Simulation summary

r²SCAN+rVV10 gives La3 Sc1 Te4 (Cmmm) an average La Bader charge of 1.47 e, an average Sc Bader charge of 1.54 e and an average Te Bader charge of -1.49 e.